* wurtzite ZnO in P6_3mc, substitutional tin on the zinc site, charge +1, spin 1/2, about C3v symmetry, nucleus: Zn with 4 O at 1.94 to 2.05 Å, 3.29 Å from the atom with the most spin, mean of 3 alike: r2SCAN on HSE06 geometries (remark: probably depends on the cell's size) ⁶⁷Zn electric quadrupole coupling e²qQ/h 18.0 MHz, atomic spin population (Voronoi partitioning) 0.009 electrons
* RhCl3 + HI → RhCl2I + HCl TS (protolysis, gas phase), along the singlet reaction coordinate: ωB97X-D3(BJ) absolute frequency of the imaginary mode 522 cm^-1, total Hirshfeld charge of the reactant 1 fragment -0.34 e
* HfF4 surface with (100) orientation, reaction Hf(CH3COO)* + F* + CH3COOH(g) → Hf(CH3COO)2* + HF(g) at a top Hf atom (originally bonded to 6 F), simulation cell with a 1.52 nm² cross-section parallel to the surface: ωB97M-V//r2SCAN+rVV10 (remark: not checked against measurements) ΔE of ligand uptake -0.60 eV
* m-ZrO2, substitutional vanadium on the zirconium site: r2SCAN with HSE06 band edges (remark: less sure for a partly filled d or f shell; the host's gap may be too narrow; this method missed its lab check) (+1/0) CTL above the VBM 2.13 eV, (+1/0) CTL below the CBM 3.07 eV, (0/-1) CTL above the VBM 2.75 eV, (0/-1) CTL below the CBM 2.45 eV, (-1/-2) CTL above the VBM 4.50 eV, (-1/-2) CTL below the CBM 0.70 eV
* gas-phase dissociative ionization e⁻ + GeH2(NCMe) → GeH(NCMe) + H⁺ + 2 e⁻, NCMe: acetonitrile: ωB97M-V//ωB97X-D3(BJ) (remark: not checked against measurements) thermodynamic threshold energy at 0 K 16.38 eV
* GaAs in F-43m, Cu on Ga's site at the Ga core of the 30° Shockley partial, Burgers vector 1/6⟨112⟩, line along ⟨110⟩, glide plane (111), core structure: glide set, with its core atoms paired along the line, one defect per 16.0 Å of line: r2SCAN meta-GGA (remark: not checked against measurements) (+1/0) transition level above the bulk valence band maximum for the defect in bulk material 0.01 eV, (0/-1) transition level above the bulk valence band maximum for the defect in bulk material 0.12 eV, (-1/-2) transition level above the bulk valence band maximum for the defect in bulk material 0.40 eV
* surface step Al(CH3)2Cl* + RuCl4* → Al(CH3)2Cl2* + RuCl3* on the aluminum-terminated (100) face of RuAl: harmonic transition-state theory on optB88-vdW//rev-vdW-DF2 (remark: the same calculation in rev-vdW-DF2 missed its lab check on barriers; a bond is so stretched that an adsorbate may be little more than its pieces; close to its periodic image, so may depend on the cell's size; further bonds break past the saddle) lg(k_rev/s⁻¹) at 300 °C, site-normalised, unit coverages 4.7
* Ca5Pd2 in C2/c, r2SCAN structure, axes b < c < a: r2SCAN + spin-orbit coupling resistivity × mean free path (constant MFP, based on direction-averaged conductivity) 26.9 ×10⁻¹⁶ Ω m²
* Mo in Im-3m, sulfur interstitial migration: r2SCAN+rVV10 + harmonic transition-state theory on rescaled r2SCAN geometries and vibrations (remark: not checked against measurements; the barrier differs much at the rougher settings that chose the path; most of the impurity would be trapped at vacancies, so a measured diffusivity would be lower) log10 of the diffusion coefficient in m²/s at 100 °C -10.9, log10 of the diffusion coefficient in m²/s at 400 °C -9.4, log10 of the diffusion coefficient in m²/s at 800 °C -8.6, effective activation energy of diffusivity, −kB d(ln D)/d(1/T), at 400 °C 0.26 eV, common logarithm of the diffusion frequency factor D₀ in m²/s at 400 °C -7.4
* wz-CoO(0001) with 5.7 bridging OH nm⁻², as a model of the native oxide on cobalt, inhibitor layer of butanethiol (bound by BuSH + OH* → C4H9S* + H2O), 0.7 molecules per nm² in a 1.40 nm² surface cell: r2SCAN+rVV10 fraction of surface area covered by the molecules' vdW spheres 0.24, diameter of the widest gap between adsorbed molecules 7.8 angstrom, mean vertical distance from the surface to the molecules' topmost atoms 3.6 angstrom
* cleavage of bromine from surface-bound SiBr2I2, with SiBrI2 and Br both staying adsorbed, on C54-TiSi2(111) terminated by silicon: r2SCAN+rVV10//rev-vdW-DF2 (remark: the same calculation in rev-vdW-DF2 missed its lab check; the path may rise further; only an estimate, as no saddle converged; further bonds break past the saddle) activation energy from the adsorbed reactant 0.55 eV, transition-state level on the energy profile, with the gas-phase reactant as zero -0.09 eV
* Cl-covered Cu(111) at a coverage of 13.7 Cl atoms/nm², starting from the clean surface, removal of one surface atom as Cu(g), simulation cell with a 0.66 nm² cross-section parallel to the surface: r2SCAN+rVV10 (remark: not checked against measurements; a rebuilt layer, which a real surface needn't reach; an upper bound) ΔE_removal at the most favorable site found, with any ligands drawn from the surface 4.97 eV
* SiC (polytype 3C, space group F-43m, dopant Te, C-site dopant occupancy 3.12%, concentration 1.5×10²¹ cm⁻³), periodically doped with neutral impurities, r2SCAN cell parameters from before doping, excluding SOC: LAK on r2SCAN geometries (remark: the same calculation in HSE06 missed its lab check) calculated band gap change of the undoped host at the same electron concentration in a jellium background -0.103 eV, optical effective mass of the undoped host with the same number of electrons added in a jellium background 0.414 m_e, unscreened plasma frequency of the undoped host with the same number of electrons in a jellium background 3.17 eV
* alpha-quartz SiO2 in P3_221, substitutional mercury on the silicon site, total magnetic moment 0 μB for q = 0 and 1 μB for q = -1, metastable configuration at q = -1: DD-r2SCAN (remark: a lower electronic state was found; one vibration describes it poorly; such values missed their lab check) Huang–Rhys factor for lattice relaxation after the charge-state change -1 → 0, evaluated in charge state 0 66, effective phonon energy ħΩ in charge state 0, along the 0/-1 configuration coordinate 57 meV, Huang–Rhys factor for lattice relaxation after the charge-state change 0 → -1, evaluated in charge state -1 300, effective phonon energy ħΩ in charge state -1, along the 0/-1 configuration coordinate 17 meV
* ZnGaInO4 in P2/m, indium vacancy complexed with substitutional hafnium on the indium site, Ga and Zn ordered in rows, charge -1, spin 1/2, on the In site with 6 O at a mean 2.19 Å and the In site with 6 O at a mean 2.19 Å, about C1 symmetry, nucleus: Ga with 5 O at 1.87 to 2.17 Å, 4.8 Å from the atom with the most spin: HSE06 hybrid DFT (remark: the isotropic part lacks core polarization) Fermi contact term for ⁶⁹Ga -3.13 MHz, b(⁶⁹Ga) (axial hf term, A∥ = a + 2b) 0.21 MHz
* Ga0.75Sc0.25N in the wurtzite structure with 2.08% of its cations and 2.08% of its nitrogen atoms removed to form compensating vacancies, single-domain, fully relaxed Ga35Sc12N47 supercell, one special quasi-random structure: r2SCAN+rVV10 (remark: not checked against measurements) piezoelectric tensor component e33 1.40 C/m2, piezoelectric tensor component e31 -0.40 C/m2, piezoelectric tensor component e15 -0.26 C/m2, clamped-film piezoelectric coefficient e31,f -0.97 C/m2